{"compound": "IrLaCaSr2", "space_group": "P4/mmm, no. 123", "system": "Ni(Ir), 1 out of 6", "method": "r2SCAN", "D(E) averaged from about 0.4 eV below to about 0.4 eV above EF [states/eV per atom]": 0.776}
{"compound": "TaMo2TiSe8", "space_group": "Pmm2, no. 25", "system": "Bi(Mo) (site 2 of 2), 1 out of 8", "method": "optB88-vdW", "D(E) averaged from about 0.4 eV below to about 0.4 eV above EF [states/eV per atom]": 0.521}
{"compound": "Cu2AuRh", "space_group": "P4/mmm, no. 123", "system": "V(Au) (q = 0), supercell of 32 atoms", "method": "PBEsol", "D(E) averaged from about 0.4 eV below to about 0.4 eV above EF [states/eV per atom]": 0.979}
{"compound": "Sn4Ti5", "space_group": "P63/mcm, no. 193", "system": "V(Sn) (q = 0) (9-fold site), supercell of 36 atoms", "method": "r2SCAN", "D(E) averaged from about 0.4 eV below to about 0.4 eV above EF [states/eV per atom]": 0.854}
{"compound": "Sn2PtSc6", "space_group": "P31m, no. 157", "system": "Cd(Sn), 1 out of 12", "method": "HSE06", "D(E) averaged from about 0.4 eV below to about 0.4 eV above EF [states/eV per atom]": 0.783}
{"compound": "Y2Ir3Zn", "space_group": "R-3m", "method": "r2SCAN", "D(E) averaged from about 0.4 eV below to about 0.4 eV above EF [states/eV per atom]": 0.668}
{"compound": "inverse Heusler CoFe2Ge", "system": "Ru(Fe) (next to 4 Co and 4 Fe), 1 out of 16", "method": "PBEsol", "D(E) averaged from about 0.4 eV below to about 0.4 eV above EF [states/eV per atom]": 0.686, "degree of spin polarisation around EF [%]": -4.26, "total magnetization of the cell [μB]": 39.37, "highest spin magnetic moment among all atomic sites [μB]": 2.660}
{"compound": "AuPdZr4", "space_group": "P4/mmm, no. 123", "system": "Au(Pd) (q = 0), supercell of 24 atoms", "method": "r2SCAN", "D(E) averaged from about 0.4 eV below to about 0.4 eV above EF [states/eV per atom]": 0.613}
{"compound": "Ni9Co2Rh", "space_group": "P4/mmm, no. 123", "system": "V(Ni) (q = 0) (site 2 of 4), supercell of 48 atoms", "method": "r2SCAN", "D(E) averaged from about 0.4 eV below to about 0.4 eV above EF [states/eV per atom]": 1.073, "degree of spin polarisation around EF [%]": -70.48, "total magnetization of the cell [μB]": 46.28, "highest spin magnetic moment among all atomic sites [μB]": 2.088}
{"compound": "RuCl2Br", "space_group": "Cc", "system": "neutral Cl vacancy (site 1 of 2), 32-atom cell", "method": "rVV10", "D(E) averaged from about 0.4 eV below to about 0.4 eV above EF [states/eV per atom]": 0.756}
{"compound": "La2Ni4P3", "space_group": "I-4m2", "system": "neutral La interstitial, 36-atom cell", "method": "PBEsol", "D(E) averaged from about 0.4 eV below to about 0.4 eV above EF [states/eV per atom]": 0.396}
{"compound": "Hf2GaC", "space_group": "P63/mmc", "method": "r2SCAN", "D(E) averaged from about 0.4 eV below to about 0.4 eV above EF [states/eV per atom]": 0.283}